regular Si–Si bond with a single additional H atom, near the SiO2/Si-strained Si0.75Ge0.25(001) interface, at a depth of 1.6 Å in the Si0.75Ge0.25 from interface 1 / r2SCAN meta-GGA (remark: one site in one model; its depth differs with its charge; not checked against measurements) / energy gain on capture of a free H atom (positive if bound) without change of the charge state 0 1.06 eV / energy gain on capture of a neutral H atom from vacuum (Fermi level at the Si0.75Ge0.25 conduction-band minimum, positive if exothermic) 1.33 eV